Computed values

compound  space group  system  theory  remark  conduction-band DOS effective mass from HSE06 [m_0]
ordered Mg0.5Hg0.5O  R-3m, #166  -  HSE06 with spin-orbit coupling where it matters, at 300 K  -  1.94
cassiterite (SnO2)  -  -  HSE06 with spin-orbit coupling where it matters, at 300 K  -  0.23
ilmenite-type MgGeO3  R-3  -  HSE06 with spin-orbit coupling where it matters, at 300 K  -  0.35
quartz-type AlAsO4  -  -  HSE06 with spin-orbit coupling where it matters, at 300 K  -  0.49
AlSnO(BO3)  Pnma, #62  -  HSE06 with spin-orbit coupling where it matters, at 300 K  -  4.49
ordered Mg0.75Zn0.25O  Pm-3m, #221  -  HSE06 with spin-orbit coupling where it matters, at 300 K  -  0.30
ordered Hg0.5Cd0.5O  C2/m, #12  -  HSE06 with spin-orbit coupling where it matters, at 300 K  -  0.38
LaP3O9  C222_1, #20  -  HSE06 with spin-orbit coupling where it matters, at 300 K  -  0.57
perovskite YGaO3  Pnma  -  HSE06 with spin-orbit coupling where it matters, at 300 K  -  0.45
Hf3GeO8  I-42m, #121  -  HSE06 with spin-orbit coupling where it matters, at 300 K  -  3.61
Zn2PN3  Cmc2_1, #36  -  HSE06 with spin-orbit coupling where it matters, at 300 K  -  0.34
Nd3GaO6  Cmc2_1, #36  -  HSE06 with spin-orbit coupling where it matters, at 300 K  without spin-orbit coupling  0.47
ordered MgSn0.5Ge0.5N2  Pmn2_1, #31  -  HSE06 with spin-orbit coupling where it matters, at 300 K  -  0.22
La2MgGeO6  R-3, #148  -  HSE06 with spin-orbit coupling where it matters, at 300 K  -  1.59
pyrochlore Nd2Pt2O7  -  -  HSE06 with spin-orbit coupling where it matters, at 300 K  without spin-orbit coupling  1.44
CaGe4O9  P321, #150  carriers: electrons  HSE06 with spin-orbit coupling where it matters, at 300 K  -  0.38